DFT results

With HSE06-D3(BJ)//r2SCAN+rVV10, we obtain for the etch step (*O)Si(OH)3 + H2O(g) + H2O(g) → *OH + H2O(g) + Si(OH)4(g) (H2O breaking the last Si-O back bond, with a second H2O as the proton's relay; once the site has reacted with 2 H2O) on amorphous Si2N2O with surface concentrations [NH2] = 1.7 nm⁻², [OH] = 3.4 nm⁻² and [NH] = 3.4 nm⁻² (at the Si that starts bonded to O at 1.62, O at 1.62, O at 1.63 and O at 1.63 Å, whose 1.62 Å bond breaks, 1.18 nm² cell) (remark: its edge-sharing tetrahedra may be unusually reactive; one patch of a glass that a learned potential made; one site of one small amorphous model; the surface is metastable, as it has a lower form) a calculated thin-slab band gap including surface states after the reaction step and removal of any gaseous product of 5.25 eV, an E_HOMO − E_vac of the slab (after the step, any gaseous product desorbed) of -6.61 eV and a bottom of the slab's unoccupied states relative to vacuum at the end of the step, with any evolved gas removed of -1.37 eV.